Task: estimate the RPBE//rev-vdW-DF2 result for Si3H8 on Si-terminated C54 TiSi2(111) with 8.8 preadsorbed Si atoms per nm² (slab cell with a surface area of 1.36 nm²) (remark: the same calculation in rev-vdW-DF2 missed its lab check on clean surfaces; an adsorbed state may be short-lived; it may split as it lands; it binds differently on the clean surface).
Answer: adsorption energy difference from the bare surface (positive if weaker) -0.09 eV

Q: What does optB88-vdW//rev-vdW-DF2 give for N2H4* on Rh(111) at an acac precoverage of 1.3 nm⁻² (1.57 nm² cell, acac: acetylacetonate) (remark: the same calculation in rev-vdW-DF2 missed its lab check on clean surfaces; the clean surface's cell may differ in width)?
A: The adsorption energy difference from the bare surface (positive if weaker) is -0.26 eV.

Task: estimate the r²SCAN+rVV10//rev-vdW-DF2 result for Mo(N(CH3)2)4 adsorbed on Mo(110) precovered with 3.4 N(CH3)2 per nm² (slab cell with a surface area of 1.75 nm²) (remark: the same calculation in rev-vdW-DF2 missed its lab check on clean surfaces; an adsorbed state may be short-lived).
Answer: adsorption energy difference from the bare surface (positive if weaker) 3.13 eV

Task: estimate the optB88-vdW//rev-vdW-DF2 result for HCl adsorbed on Ru(0001) precovered with 7.9 Cl per nm² (1.02 nm² cell) (remark: the same calculation in rev-vdW-DF2 missed its lab check on clean surfaces; an adsorbed state may be short-lived; it binds differently on the clean surface).
Answer: adsorption energy difference from the bare surface (positive if weaker) 0.16 eV

Q: What does optB88-vdW//rev-vdW-DF2 give for Si3H8 on Si-terminated tetragonal MoSi2(112) with 12.1 preadsorbed O atoms per nm² (slab cell with a surface area of 1.24 nm²) (remark: the same calculation in rev-vdW-DF2 missed its lab check on clean surfaces; the surface itself rearranges; the layer has a lower arrangement that the search missed; may include a further rebuilding of the surface; it binds differently on the clean surface)?
A: The adsorption energy difference from the bare surface (positive if weaker) is -0.28 eV.

Task: estimate the rev-vdW-DF2 result for NH2* on Ir(111) at an acac precoverage of 3.1 nm⁻² (1.61 nm² cell, acac: acetylacetonate) (remark: this method missed its lab check on clean surfaces; the layer rearranges into a lower form than its reference; the layer has a lower arrangement that the search missed; the search may have missed a lower arrangement of the layer; the clean surface's cell may differ in width).
Answer: adsorption energy difference from the bare surface (positive if weaker) 0.77 eV

Task: estimate the r²SCAN+rVV10//rev-vdW-DF2 result for Ni(iPr-amd)2 adsorbed on Al/Ni-terminated NiAl(110) precovered with 7.3 CH3 per nm² (1.64 nm² cell, iPr-amd: N,N'-diisopropylacetamidinate) (remark: the same calculation in rev-vdW-DF2 missed its lab check on clean surfaces; it binds differently on the clean surface).
Answer: adsorption energy difference from the bare surface (positive if weaker) 1.00 eV

Q: What does optB88-vdW//rev-vdW-DF2 give for Co(cyclo[CCHCHCHCH])(CO)2 adsorbed on Si-terminated CoSi2(111) precovered with 1.3 Co(Cp) per nm² (1.49 nm² cell) (remark: the same calculation in rev-vdW-DF2 missed its lab check on clean surfaces; an adsorbed state may be short-lived)?
A: The adsorption energy difference from the bare surface (positive if weaker) is -0.09 eV.